Computed values

crystal & case & functional & remark & ε(+2/+1) − E$_{VBM}$, a-InGaZnO$_{4}$ [eV] \\
\hline
oxygen vacancy near the a-SiO$_{2}$/a-InGaZnO$_{4}$ interface & 0.7 Å into the amorphous InGaZnO4 from interface 2 & DFT (r2SCAN) & one site in one model; one charge is only metastable; includes a wider rearrangement of the stack; an unsure charge correction; a lower structure may be missing; the same calculation in HSE06 missed its lab check & 4.00 \\